First-principles data

Q: What does r²SCAN+rVV10 give for the reaction O-H* + Ru(tmm)(CO)3 → O-Ru(CO)3(tmm·H)* (Ru(tmm)(CO)3 = tricarbonyl(trimethylenemethane)ruthenium) at a full inhibitor layer of 1,2,4-triazole (bound by triazole + OH* → C2H2N3* + H2O; 3.4 per nm²) on amorphous SiO2 surface with an OH density of 4.1 nm⁻² (1.45 nm² of surface per supercell) (remark: not checked against measurements; one patch of a glass that a learned potential made; the slab has a lower form)?
A: The reaction energy from the separated reactants to the adsorbed products is 1.63 eV.

Task: estimate the rev-vdW-DF2 result for the reaction Mo(NH)I4* + H* → Mo(NH)I3* + HI* on Mo/N-terminated β-Mo2N(001) (remark: this method puts whole depositions too far uphill; a pose with a barely broken bond is lower; close to its periodic image, so may depend on the cell's size; the program warned about an electronic state).
Answer: reaction energy with each species adsorbed separately 1.09 eV

Task: estimate the RPBE//rev-vdW-DF2 result for the elementary step CH3CHC(O)CHCHC* + * → CH2CHC(O)CHCHC* + H* on Rh(211) (remark: not checked against measurements).
Answer: reaction energy with each species adsorbed separately -0.13 eV

Task: estimate the RPBE//rev-vdW-DF2 result for the reaction N(CH3)2* + NH3* → HN(CH3)2* + NH2* on N-terminated ε-TaN(10-11) (remark: not checked against measurements).
Answer: reaction energy with each species adsorbed separately -0.29 eV

Task: estimate the r²SCAN+rVV10 result for the etch step HBr(g) → Br (on 3 In) + H (on 1 O) (HBr splitting its H-Br bond, starting over In and O) on fluorine-modified bixbyite In2O3(111) with bridging fluorine at an areal density of 3.4 atoms/nm² (simulation box with 1.78 nm² in-plane area) (remark: not checked against measurements).
Answer: product energy relative to the separated reactants -2.02 eV

Q: What does r²SCAN+rVV10//rev-vdW-DF2 give for the reaction Al(Me-amd)(CH3)* → Al(Me-amd)* + CH3* on Co(0001) (Me-amd: N,N'-dimethylacetamidinate) (remark: this method puts whole depositions too far uphill)?
A: The reaction energy with each species adsorbed separately is -0.08 eV.

Task: estimate the RPBE//rev-vdW-DF2 result for the reaction SiClI2* → SiI2* + Cl* on Ni-terminated δ-Ni2Si(100) (axes b < a < c) (remark: not checked against measurements; a bond is so stretched that an adsorbate may be little more than its pieces).
Answer: reaction energy with each species adsorbed separately 0.04 eV

Task: estimate the r²SCAN+rVV10//rev-vdW-DF2 result for adsorbed SiH4 + adsorbed I → adsorbed SiH3 + adsorbed HI on Si-terminated TaSi2(10-12) (remark: not checked against measurements; the surface itself rearranges).
Answer: reaction energy with each species adsorbed separately 1.32 eV

Task: estimate the r²SCAN+rVV10//rev-vdW-DF2 result for dissociation of adsorbed SiI3CH2CHCH2 into adsorbed SiI2CH2CHCH2 and an adsorbed I atom on Si-terminated IrSi(011) (axes b < a < c) (remark: not checked against measurements).
Answer: reaction energy with each species adsorbed separately -1.97 eV

Q: What does r²SCAN+rVV10//rev-vdW-DF2 give for the reaction Al(N(CH3)2)(EtCp)* → Al(N(CH3)2)* + (EtCp)* on Al/Ni-terminated NiAl(110) (remark: this method puts whole depositions too far uphill)?
A: The reaction energy with each species adsorbed separately is 0.54 eV.

Q: What does rev-vdW-DF2 give for the reaction Ni(CH3N(CH3)CH2C(CH3)O)(dmap)* → Ni(dmap)* + CH3N(CH3)CH2C(CH3)O* on Si-terminated NiSi2(111) (dmap: 1-dimethylamino-2-propoxide) (remark: this method puts whole depositions too far uphill)?
A: The reaction energy with each species adsorbed separately is -1.32 eV.

Task: estimate the optB88-vdW//r²SCAN+rVV10 result for the reaction MoOCl4 → MoOCl3* + Cl* on bare amorphous Al2O3 (1.11 nm² cell) (remark: not checked against measurements; one patch of a glass that a learned potential made).
Answer: ΔE, separated reactants → adsorbed products, annealed surface -3.00 eV